* NaCoRhF6 [No. 149], in the unit cell of AgCoRhF6: GGA-PBEsol absorption edge at α = 10 μm⁻¹ 5.259 eV, reflectance at 589 nm 6.245 %, RI at 589 nm 1.634, optical constant k at λ = 589 nm 0.183, RI at 193 nm 1.829, optical constant k at λ = 193 nm 0.905
* CaPdMg6 [No. 123]: HSE06 hybrid DFT calculated Eg 0.00 eV
* Hf4VS8Te2 [No. 156]: HSE03 magnetic moment 0.10 μ_B/atom
* Mo2IrO6 [No. 164], at p = 10 GPa: GGA-PBEsol (remark: not the ground state) density of states within about 0.2 eV of the Fermi energy 0.362 states/eV per atom, electron spin polarization in an energy window around EF -49.94 %, largest atomic spin magnetic moment 1.246 μ_B